Simulation summary

compound	symmetry	system	method	CBM effective mass [m₀]
Sc4AlBN6	P3m1	-	DFT-PBEsol	0.38
GeSi2N4	Pm	+3% biaxial strain in the (001) plane	DFT-PBE	0.38